Simulation summary

[r2SCAN] zircon-type YVO4, neutral O vacancy, at the O-rich extreme: defect formation energy without geometry optimisation = 5.97 eV, ΔM_tot = 0.0 μB
[r2SCAN] Co2NiIrAl4 (space group R-3m), neutral Ir vacancy, Ir-rich: defect formation energy without geometry optimisation = 2.95 eV
[r2SCAN+rVV10] Y2C electride (space group R-3m), neutral C vacancy, C-rich: defect formation energy without geometry optimisation = 2.00 eV, ΔM_tot = -0.1 μB
[r2SCAN] Zr2MnPd intermetallic (space group P4/mmm), neutral Mn vacancy, at the Mn-rich extreme: defect formation energy without geometry optimisation = 2.22 eV
[r2SCAN] T2-phase Ta5GeB2, neutral Ge vacancy, at the Ge-rich extreme: defect formation energy without geometry optimisation = 5.16 eV
[r2SCAN] Lu2SiO5 (space group P2_1/c), neutral Si vacancy, at the Si-rich extreme: defect formation energy without geometry optimisation = 15.46 eV, ΔM_tot = 2 μB
[r2SCAN] sodium copper gallium fluoride (Na2CuGaF7) (space group C2/c), neutral Cu vacancy, 4b lattice site, (x, y, z) = (0, 0.5, 0), Cu-rich chemical potential limit: defect formation energy without geometry optimisation = 5.20 eV
[r2SCAN] Y3Mg3PdGa2 (space group P-62m), neutral Mg vacancy, Mg-rich: defect formation energy without geometry optimisation = 2.07 eV
[r2SCAN] Sr6YRh(BO3)6 (space group R-3), neutral Y vacancy, at the Y-rich extreme: defect formation energy without geometry optimisation = 15.11 eV
[r2SCAN] niobium chromium phosphide (NbCrP) (space group Pnma), neutral Nb vacancy, at the Nb-rich extreme: defect formation energy without geometry optimisation = 2.94 eV
[r2SCAN] c-Zr3N4 (space group I-43d), neutral Zr vacancy, at the Zr-rich extreme: defect formation energy without geometry optimisation = 11.70 eV, ΔM_tot = 0.0 μB
[r2SCAN] Mg6Ir2Pd intermetallic (space group P-3m1), neutral Ir vacancy, at the Ir-rich extreme: defect formation energy without geometry optimisation = 2.22 eV
[r2SCAN] reidite (ZrSiO4), neutral Si vacancy, at the Si-rich extreme: defect formation energy without geometry optimisation = 14.96 eV
[r2SCAN] Mg2GaPN4 (space group Pmn2_1), neutral Ga vacancy, at the Ga-rich extreme: defect formation energy without geometry optimisation = 7.79 eV